We ran ωB97X-D3(BJ) on the transition state for the abstraction channel leading to HfF3 + GeH3F in the gas-phase reaction of HfF4 with GeH3 (reaction path with spin multiplicity 2) and found that its length of the Hf-F bond being cleaved is 2.25 Å, its Hf-F Mayer bond order (breaking bond) is 0.27, its Ge-F distance (forming bond) is 1.83 Å and its Mayer's bond order for the nascent germanium-fluorine bond is 0.65.